Simulation summary

r2SCAN run on PdTi3Zn2 (P4mm) finished: ΔEf = -0.4 eV atom⁻¹
r2SCAN+rVV10 run on PbSn4Te5 (I4/mmm) finished: ΔEf = -0.3 eV atom⁻¹
r2SCANh run on CCa16O48Sn15 (P-1) finished: ΔEf = -2.4 eV atom⁻¹
r2SCAN run on HoMoC2 (Pnma) finished: ΔEf = -0.4 eV atom⁻¹
r2SCAN run on Ca2Cu2Ga (Immm) finished: ΔEf = -0.3 eV atom⁻¹
r2SCAN run on B2FeIr5Sc2 (P4/mbm) finished: ΔEf = -0.8 eV atom⁻¹
HSE06 run on titania-II (Pbcn) finished: ΔEf = -3.2 eV atom⁻¹ [lab value: TiO2 (phase not stated): formation enthalpy = -939.7 kJ/mol (298.15 K)]
r2SCAN run on zinc fluorosilicate (R-3) finished: ΔEf = -3.1 eV atom⁻¹